Calculated properties

bare Cu(111), (benzene)(1,3-cyclohexadiene)ruthenium adsorbed on a full inhibitor layer of butanethiol (bound by BuSH → C4H9S* + ½ H2; 6.1 per nm²), less one molecule per cell,, 1.48 nm² cell by r2SCAN+rVV10 → minimum molecule–inhibitor H–H distance 2.16 Å, height of the precursor Ru atom above the topmost heavy atom of the undisturbed layer 2.5 Å, net charge of the adsorbed molecule by Bader charge analysis 0.02 e
clean Ru(0001), tricarbonyl(2,3-dimethylbutadiene)ruthenium adsorbed on a full inhibitor layer of butanethiol (bound by BuSH → C4H9S* + ½ H2; 5.7 per nm²), less one molecule per cell,, surface cell area 1.57 nm² by r2SCAN+rVV10 → minimum molecule–inhibitor H–H distance 2.19 Å, height of the precursor Ru atom above the topmost heavy atom of the undisturbed layer 2.0 Å
bare TiN(100) surface, (1,3-cyclohexadiene)(p-cymene)ruthenium adsorbed on a full inhibitor layer of butanethiol (bound by BuSH → C4H9S* + ½ H2; 5.6 per nm²), less one molecule per cell,, surface cell area 1.78 nm² by r2SCAN+rVV10 (remark: the reference layer relaxed to a lower form) → minimum molecule–inhibitor H–H distance 2.18 Å, height of the precursor Ru atom above the topmost heavy atom of the undisturbed layer 2.8 Å, net charge of the adsorbed molecule by Bader charge analysis 0.01 e
wz-CoO(0001) with 5.7 bridging OH nm⁻², as a model of the native oxide on cobalt, tetrakis(dimethylamido)hafnium adsorbed on a full inhibitor layer of 3-hexyne (bound by hexyne + H* → C6H11*; 2.8 per nm²), surface cell area 1.40 nm² by r2SCAN+rVV10 → minimum molecule–inhibitor H–H distance 2.15 Å, height of the precursor Hf atom above the topmost heavy atom of the undisturbed layer 2.8 Å, net charge of the adsorbed molecule by Bader charge analysis 0.01 e
amorphous HfO2 film surface with an areal OH density of 6.7/nm², tetrakis(dimethylamido)hafnium adsorbed on a full inhibitor layer of benzoic acid (bound by PhCOOH + OH* → C7H5O2* + H2O; 5.0 per nm²), surface cell area 1.19 nm² by r2SCAN+rVV10 (remark: one patch of a glass that a learned potential made) → minimum molecule–inhibitor H–H distance 2.09 Å, height of the precursor Hf atom above the topmost heavy atom of the undisturbed layer 1.1 Å, net charge of the adsorbed molecule by Bader charge analysis 0.01 e
clean Co(0001), bis(ethylcyclopentadienyl)ruthenium adsorbed on a full inhibitor layer of butylphosphonic acid (bound by BuPO3H2 → PC4H10O3* + ½ H2; 5.4 per nm²), less one molecule per cell,, surface cell area 1.47 nm² by r2SCAN+rVV10 → minimum molecule–inhibitor H–H distance 2.21 Å, height of the precursor Ru atom above the topmost heavy atom of the undisturbed layer 2.6 Å, net charge of the adsorbed molecule by Bader charge analysis 0.01 e
amorphous SiO2 film surface with an areal OH density of 4.1/nm², tricarbonyl(trimethylenemethane)ruthenium adsorbed on a full inhibitor layer of (dimethylamino)dimethyl(octyl)silane (bound by SiMe2(nOct)(NMe2) + H* → SiC10H23* + C2H7N; 2.8 per nm²), less one molecule per cell,, surface cell area 1.45 nm² by r2SCAN+rVV10 (remark: one patch of a glass that a learned potential made; the reference layer relaxed to a lower form; the slab has a lower form) → minimum molecule–inhibitor H–H distance 2.24 Å, height of the precursor Ru atom above the topmost heavy atom of the undisturbed layer -2.4 Å, net charge of the adsorbed molecule by Bader charge analysis -0.02 e
clean W(110), bis(tert-butylimido)bis(dimethylamido)molybdenum adsorbed on a full inhibitor layer of aniline (bound by aniline → C6H6N* + ½ H2; 2.7 per nm²), surface cell area 1.48 nm² by r2SCAN+rVV10 → minimum molecule–inhibitor H–H distance 1.95 Å, height of the precursor Mo atom above the topmost heavy atom of the undisturbed layer 1.8 Å, net charge of the adsorbed molecule by Bader charge analysis 0.00 e
Mo native oxide, modeled as a-MoO3 with 4.1 OH/nm², bis(ethylcyclopentadienyl)ruthenium adsorbed on a full inhibitor layer of butylphosphonic acid (bound by BuPO3H2 + OH* → PC4H10O3* + H2O; 3.4 per nm²), surface cell area 1.46 nm² by r2SCAN+rVV10 (remark: one patch of a glass that a learned potential made) → minimum molecule–inhibitor H–H distance 2.24 Å, height of the precursor Ru atom above the topmost heavy atom of the undisturbed layer 0.6 Å, net charge of the adsorbed molecule by Bader charge analysis 0.13 e
bare cubic TaN(100), distorted, pentakis(dimethylamido)tantalum adsorbed on a full inhibitor layer of aniline (bound by aniline → C6H6N* + ½ H2; 3.9 per nm²), less one molecule per cell,, 1.54 nm² cell by r2SCAN+rVV10 (remark: the ideal slab's distortion is peculiar to this cell) → minimum molecule–inhibitor H–H distance 2.04 Å, height of the precursor Ta atom above the topmost heavy atom of the undisturbed layer 1.9 Å, net charge of the adsorbed molecule by Bader charge analysis -0.03 e
a-Si3N4 slab terminated by NH2 (4.3 nm⁻²) and NH (4.3 nm⁻²), tetrakis(dimethylamido)hafnium adsorbed on a full inhibitor layer of benzoic acid (bound by PhCOOH + NH2* → C7H5O2* + NH3; 4.3 per nm²), less one molecule per cell,, surface cell area 1.16 nm² by r2SCAN+rVV10 (remark: one patch of a glass that a learned potential made; the slab has a lower form) → minimum molecule–inhibitor H–H distance 2.19 Å, height of the precursor Hf atom above the topmost heavy atom of the undisturbed layer 2.1 Å, net charge of the adsorbed molecule by Bader charge analysis 0.00 e